DFT results

At the harmonic transition-state theory on rev-vdW-DF2 level, the surface reaction AlI3_ad → AlI2_ad + I_ad on Al-terminated Al3Ti(110) in the presence of 8.6 coadsorbed Br per nm² (surface cell area 1.4 nm²) (remark: this method missed its lab check on clean surfaces' barriers; the surface itself rearranges; the layer rearranges into a lower form than its reference; an adsorbed state may be short-lived; it may split as it lands; the layer has a lower arrangement that the search missed; counts from the reactant's rearranged layer; the top may be too high, as its layer is in a higher form than the reactant's; may include a further rebuilding of the surface; may be too fast, as any rise to the separated fragments isn't counted) shows a log₁₀ of the forward rate constant kf (s⁻¹) at 200 °C of -4.8, a log₁₀ of the forward rate constant kf (s⁻¹) at 300 °C of -1.9 and a log₁₀ of the forward rate constant kf (s⁻¹) at 400 °C of 0.2.

At the harmonic transition-state theory on optB88-vdW//rev-vdW-DF2 level, the reaction (CH3)2NNH2* → N(CH3)2* + NH2* on Rh(111) precovered with 9.9 CO per nm² (1.01 nm² cell) (remark: the same calculation in rev-vdW-DF2 missed its lab check on clean surfaces' barriers; the surface itself rearranges; the layer rearranges into a higher form than its reference, and a lower one may exist; the saddle is mainly another motion than the bond's breaking; may be too fast, as any rise to the separated fragments isn't counted) shows a log₁₀ of the forward rate constant kf (s⁻¹) at 200 °C of -1.4, a log₁₀ of the forward rate constant kf (s⁻¹) at 300 °C of 1.4 and a log₁₀ of the forward rate constant kf (s⁻¹) at 400 °C of 3.3.

At the harmonic transition-state theory on rev-vdW-DF2 level, the elementary step Ru(PF3)5* → Ru(PF3)4* + PF3* on Ru(0001) in the presence of 1.9 preadsorbed PF3 per nm² (surface cell area 1.59 nm²) (remark: this method missed its lab check on clean surfaces' barriers; the saddle is mainly another motion than the bond's breaking; may be too fast, as any rise to the separated fragments isn't counted; further bonds break past the saddle) shows a log₁₀ of the forward rate constant kf (s⁻¹) at 200 °C of 7.2, a log₁₀ of the forward rate constant kf (s⁻¹) at 300 °C of 7.9 and a log₁₀ of the forward rate constant kf (s⁻¹) at 400 °C of 8.4.

At the harmonic transition-state theory on RPBE//rev-vdW-DF2 level, cleavage of fluorine from surface-bound MoF2, with MoF and F both staying adsorbed, on Mo5Si3(110) terminated by silicon (remark: no saddle, as the path falls straight to the products) shows a log₁₀ of the forward rate constant kf (s⁻¹) at 200 °C of 12.4, a log₁₀ of the forward rate constant kf (s⁻¹) at 300 °C of 12.4, a log₁₀ of the forward rate constant kf (s⁻¹) at 400 °C of 12.5 and a log10 of the reverse reaction rate per site in s⁻¹ at unit coverages and 300 °C of 6.9.

At the harmonic transition-state theory on rev-vdW-DF2 level, the Hf(NH2)F + H → Hf(NH2) + HF reaction with all species adsorbed on Hf/N-terminated HfN(100) (remark: this method missed its lab check on barriers; freeing the products takes more than this barrier; the path's real top is probably higher; only an estimate, as no saddle converged; a reactant or product has no intact minimum) shows a log10 of the forward rate coefficient in s⁻¹ per surface site at 200 °C, for unit coverages of the reactants of -19.0, a log10 of the forward rate coefficient in s⁻¹ per surface site at 300 °C, for unit coverages of the reactants of -13.1 and a log10 of the forward rate coefficient in s⁻¹ per surface site at 400 °C, for unit coverages of the reactants of -9.0.

According to harmonic transition-state theory on r2SCAN+rVV10//rev-vdW-DF2, the reaction (CH3)2NNH2* → N(CH3)2* + NH2* on Ir(111) precovered with 1.9 hfac per nm² (1.61 nm² cell, hfac: hexafluoroacetylacetonate) (remark: the same calculation in rev-vdW-DF2 missed its lab check on clean surfaces' barriers; may be too fast, as any rise to the separated fragments isn't counted) has a log₁₀ of the forward rate constant kf (s⁻¹) at 200 °C of 9.4, a log₁₀ of the forward rate constant kf (s⁻¹) at 300 °C of 10.2 and a log₁₀ of the forward rate constant kf (s⁻¹) at 400 °C of 10.8.

According to harmonic transition-state theory on RPBE//rev-vdW-DF2, the Si2Cl6* → SiCl2SiCl3* + Cl* step on Si-terminated NiSi2(111) at a CO precoverage of 5.2 nm⁻² (surface cell area 1.15 nm²) (remark: the surface itself rearranges; may be too fast, as any rise to the separated fragments isn't counted; the reactant is unbound in this method, so this means little) has a log₁₀ of the forward rate constant kf (s⁻¹) at 200 °C of -8.7, a log₁₀ of the forward rate constant kf (s⁻¹) at 300 °C of -5.1 and a log₁₀ of the forward rate constant kf (s⁻¹) at 400 °C of -2.6.

According to harmonic transition-state theory on r2SCAN+rVV10//rev-vdW-DF2, splitting of Co(CH2CHCH2)(CO)3* into Co(CH2CHCH2)(CO)2* + CO* on the mixed cobalt/silicon-terminated CoSi2(110) surface (remark: the same calculation in rev-vdW-DF2 missed its lab check on barriers; an adsorbed state has a lower form, perhaps behind a barrier; DFT didn't follow the whole path) has a log₁₀ of the forward rate constant kf (s⁻¹) at 200 °C of 10.6, a log₁₀ of the forward rate constant kf (s⁻¹) at 300 °C of 10.8 and a log₁₀ of the forward rate constant kf (s⁻¹) at 400 °C of 10.9.

At the harmonic transition-state theory on optB88-vdW//rev-vdW-DF2 level, the step in which adsorbed cyclo[CH(SiI)CHCHCHCH] gives up I to the mixed Ni/Si-terminated NiSi(010) surface (axes b < a < c), leaving cyclo[CH(Si)CHCHCHCH]* (remark: the same calculation in rev-vdW-DF2 missed its lab check on barriers; the saddle has no imaginary mode on a rigid slab) shows a log₁₀ of the forward rate constant kf (s⁻¹) at 200 °C of 9.1, a log₁₀ of the forward rate constant kf (s⁻¹) at 300 °C of 9.8, a log₁₀ of the forward rate constant kf (s⁻¹) at 400 °C of 10.2 and a log10 of the reverse reaction rate per site in s⁻¹ at unit coverages and 300 °C of 9.4.

At the harmonic transition-state theory on optB88-vdW//rev-vdW-DF2 level, HCOOH* → COOH* + H* on Mo(321) precovered with 9.0 CO/nm² (surface cell area 1.11 nm²) (remark: the same calculation in rev-vdW-DF2 missed its lab check on clean surfaces' barriers; the surface itself rearranges; the layer has a lower arrangement that the search missed; the layer rearranges into a higher form than its reference, and a lower one may exist; the search may have missed a lower arrangement of the layer) shows a log₁₀ of the forward rate constant kf (s⁻¹) at 200 °C of 7.8, a log₁₀ of the forward rate constant kf (s⁻¹) at 300 °C of 8.6 and a log₁₀ of the forward rate constant kf (s⁻¹) at 400 °C of 9.2.

At the harmonic transition-state theory on r2SCAN+rVV10//rev-vdW-DF2 level, the reaction Co(tmeda)(C2H5)Cl* → Co(tmeda)Cl* + C2H5* on Co(0001) (tmeda: tetramethylethylenediamine) (remark: the same calculation in rev-vdW-DF2 missed its lab check on barriers; the path may rise further; the barrier may be far too high, as the path may not begin at the reactant's lowest pose; only an estimate, as no saddle converged) shows a log₁₀ of the forward rate constant kf (s⁻¹) at 200 °C of -1.6, a log₁₀ of the forward rate constant kf (s⁻¹) at 300 °C of 0.7 and a log₁₀ of the forward rate constant kf (s⁻¹) at 400 °C of 2.2.

According to harmonic transition-state theory on rev-vdW-DF2, the reaction AlH(dmap)* → AlH* + dmap* on Al/Cu-terminated η2-CuAl(001) (axes b < c < a) (dmap: 1-dimethylamino-2-propoxide) (remark: this method missed its lab check on barriers) has a log₁₀ of the forward rate constant kf (s⁻¹) at 200 °C of 0.6, a log₁₀ of the forward rate constant kf (s⁻¹) at 300 °C of 2.7, a log₁₀ of the forward rate constant kf (s⁻¹) at 400 °C of 4.2 and a log10 of the reverse reaction rate per site in s⁻¹ at unit coverages and 300 °C of 5.7.

According to harmonic transition-state theory on optB88-vdW//rev-vdW-DF2, the reaction Cu(hfac)(cod)* → Cu(cyclo[CH2CH2CHCHCH2CHCHCH])(hfac)* + H* on Al-terminated θ-CuAl2(001) precovered with 15.9 Al per nm² (1.83 nm² cell, cod: 1,5-cyclooctadiene, hfac: hexafluoroacetylacetonate) (remark: the same calculation in rev-vdW-DF2 missed its lab check on clean surfaces' barriers; the surface itself rearranges; may be too fast, as any rise to the separated fragments isn't counted) has a log₁₀ of the forward rate constant kf (s⁻¹) at 200 °C of -1.6, a log₁₀ of the forward rate constant kf (s⁻¹) at 300 °C of 1.0 and a log₁₀ of the forward rate constant kf (s⁻¹) at 400 °C of 2.8.

At the harmonic transition-state theory on RPBE//rev-vdW-DF2 level, the reaction SiF2N(CH3)2* → SiFN(CH3)2* + F* on Si/Ti-terminated Ti5Si3(0001) (remark: the program warned about an electronic state; the barrier may be too low, as DFT didn't follow the whole path) shows a log₁₀ of the forward rate constant kf (s⁻¹) at 200 °C of 6.9, a log₁₀ of the forward rate constant kf (s⁻¹) at 300 °C of 7.9, a log₁₀ of the forward rate constant kf (s⁻¹) at 400 °C of 8.7 and a log10 of the reverse reaction rate per site in s⁻¹ at unit coverages and 300 °C of 2.8.

At the harmonic transition-state theory on r2SCAN+rVV10//rev-vdW-DF2 level, the reaction Ti(N(CH3)2)2Cl* → Ti(N(CH3)2)Cl* + N(CH3)2* on N/Ti-terminated TiN(100) (remark: the same calculation in rev-vdW-DF2 missed its lab check on barriers) shows a log₁₀ of the forward rate constant kf (s⁻¹) at 200 °C of -3.1, a log₁₀ of the forward rate constant kf (s⁻¹) at 300 °C of -0.2, a log₁₀ of the forward rate constant kf (s⁻¹) at 400 °C of 1.8 and a log10 of the reverse reaction rate per site in s⁻¹ at unit coverages and 300 °C of 5.4.

At the harmonic transition-state theory on rev-vdW-DF2 level, the reaction RuH2(PF3)4* → RuH2(PF3)3* + PF3* on Al/Ru-terminated RuAl(110) (remark: this method missed its lab check on barriers; a pose with a barely broken bond is lower; only an estimate, as no saddle converged) shows a log₁₀ of the forward rate constant kf (s⁻¹) at 200 °C of 9.4, a log₁₀ of the forward rate constant kf (s⁻¹) at 300 °C of 10.0 and a log₁₀ of the forward rate constant kf (s⁻¹) at 400 °C of 10.3.